Calculated properties

compound & space group & system & theory & remark & result \\
\hline
wurtzite AlN & P6$_3$mc & $\mathrm{Os_{Al}}$ defect, net spin 2 μB at charge +3 and 1 μB at charge +2 & DD-r2SCAN & such values missed their lab check & relaxation energy (charge +3, from the geometry of charge +2) 0.73 eV; Huang Rhys factor (charge +3, from the geometry of charge +2) 16; effective phonon energy (charge +3, along the +3/+2 configuration coordinate) 36 meV; relaxation energy (charge +2, from the geometry of charge +3) 0.73 eV; Huang Rhys factor (charge +2, from the geometry of charge +3) 16; effective phonon energy (charge +2, along the +3/+2 configuration coordinate) 37 meV \\
amorphous indium-zinc oxide (1:5 In:Zn) & - & O atom (neighbours Zn at 1.88 Å (which has 4 O), Zn at 1.98 Å (4 O), Zn at 2.12 Å (4 O), In at 2.30 Å (6 O)), defect-free, quenched sample 3, 1 eV broadening, energy scale calibrated to ZnO's measured peak & r2SCAN with half a core hole & such values missed their lab check; a learned potential made the glass & onset of the O K-edge absorption (where the cross-section reaches 0.25 Mb) 531.26 eV; centroid of the O K-edge absorption (over 528 to 548 eV) 538.73 eV; peak energy of the O K-edge absorption (1st of 4 peaks) 534.0 eV; peak energy of the O K-edge absorption (2nd of 4 peaks) 536.6 eV; peak energy of the O K-edge absorption (3rd of 4 peaks) 540.6 eV; peak energy of the O K-edge absorption (4th of 4 peaks) 543.1 eV \\
orthorhombic MgZnO$_2$ (Pmc2₁) doped with F at 1.56% of the O sites, i.e. 6.6×10²⁰ F per cm³ & - & ordered alloy, periodic array of neutral dopants, site beside 2 Mg and 2 Zn, at the undoped r2SCAN lattice, a competing form, moved to the site beside 2 Mg and 2 Zn, site symmetry m & r2SCAN & not checked against measurements & energy relative to the preferred form with site symmetry m 0.03 eV; mean nearest-neighbor distance of F 2.154 Å; shortest nearest-neighbor distance of F 1.992 Å; longest nearest-neighbor distance of F 2.358 Å; displacement of F from the lattice site 0.09 Å \\
corundum (Al$_2$O$_3$) & - & $\mathrm{Cl_{O}}$-$\mathrm{Ca_{Al}}$ pair, charge +2, spin 1, about C1 symmetry, nucleus: O with 4 Al at 1.88 to 2.11 Å and 1 O at 2.13 Å, 7.16 Å from the atom with the most spin & HSE06 & - & isotropic ¹⁷O hyperfine coupling a -29.2 MHz; axial ¹⁷O hyperfine coupling b (A∥ = a + 2b) -38.9 MHz; quadrupole coupling eQVzz/h of ¹⁷O -8.30 MHz; field-gradient asymmetry η 0.42; net spin on the atom (in its Voronoi cell) 0.473 electrons; net s spin on the atom (in its PAW sphere) 0.011 electrons \\
initially bare Si(111), with adatoms and rest atoms (2×2), after adsorbing 0.7 HF per nm² & - & reaction HF(g) → HF(surface, split or whole), 1.53 nm² cell & RPBE//r2SCAN+rVV10 & r2SCAN+rVV10 missed its lab check on metals; a rebuilt layer, which a real surface needn't reach & mean reaction energy (from zero up to this coverage) -2.63 eV \\
wurtzite-phase Ga$_{0.67}$Sc$_{0.33}$N (0001) layer between two grounded Hf-terminated HfN (111) contacts & - & 8 cation planes thick, ordered alloy with zigzag chains of the rarer cation, rock-salt HfN strained to fit the film, single domain & r2SCAN+rVV10 & not checked against measurements; an interface reacted; sensitive to the k-mesh & out-of-plane electric field in the film (negative if it opposes the polarization) -1.6 MV/cm \\
gaseous B(allyl)Cl2 & - & name: (allyl)dichloroborane & binary-encounter-Bethe (BEB) theory on G0W0 levels//ωB97X-D3(BJ) & not checked against measurements & total electron-impact ionization cross section at 100 eV 15.7 Å²; total electron-impact ionization cross section at 200 eV 12.2 Å²; total electron-impact ionization cross section at 500 eV 7.02 Å²; total electron-impact ionization cross section at 1000 eV 4.22 Å² \\
bare tetragonal W2N(001), of the β-Mo2N type & - & etch step HF(g) → F (on 1 W) + H (on 1 N) (HF splitting its H-F bond, starting over W and N), 1.46 nm² cell & rev-vdW-DF2//r2SCAN+rVV10 & not checked against measurements; its electronic state is in doubt; the surface is metastable, as it has a lower form & adsorption energy before reaction (negative if bound) -0.46 eV; reaction energy (from the separated reactants to the product) -1.55 eV \\
cassiterite (SnO$_2$) & - & $\mathrm{Sb_{Sn}}$-$\mathrm{Ga_{Sn}}$ pair, charge +1, spin 1/2, about Cs symmetry, nucleus: O with 1 Ga at 2.16 Å and 2 Sn at 2.18 to 2.21 Å, with the most spin & HSE06 & - & net p spin on the atom (in its PAW sphere) 0.716 electrons \\
amorphous indium-gallium oxide (2:1 In:Ga) & - & O atom (bonded to 2 In and 1 Ga; 3.40 Å from the defect) at interstitial H (charge +1; as a hydroxyl; nearest metals In at 2.5 Å, In at 2.6 Å, In at 2.8 Å, Ga at 2.8 Å and In at 3.1 Å) & r2SCAN & such values missed their lab check; a learned potential made the glass & quadrupole coupling C_Q of ¹⁷O 4.81 MHz; field-gradient asymmetry η 0.25 \\
CaMgSi$_2$O$_6$ (amorphous) & - & reaction Si-O + HF → Si-F + H-O of one molecule with one Si-O bond, mean over 2 typical bonds & PBE0-D3(BJ) on r2SCAN+rVV10 geometries & barely checked against measurements; a learned potential made the glass; probably about 0.2 eV too low, to judge by coupled cluster on molecules; the search is unsure in glasses with a metal; many such bonds gave no path; the molecule may have easier ways to react; includes the molecule's move from another atom, where it may react more easily & activation barrier (from the molecule's lowest state beside the bond) 1.56 eV \\
surface reaction Si$_2$Cl$_6$(a) → 2 SiCl$_3$(a) on Si-terminated Mo$_3$Si (110) precovered with 17.7 Mo per square nanometre & - & 1.35 nm² cell & RPBE//rev-vdW-DF2 & only an estimate, as no saddle converged; a reactant or product has no intact minimum; the clean surface's value is doubtful; it binds differently on the clean surface & energy of the transition state less that on the clean surface, both relative to the gas -1.71 eV \\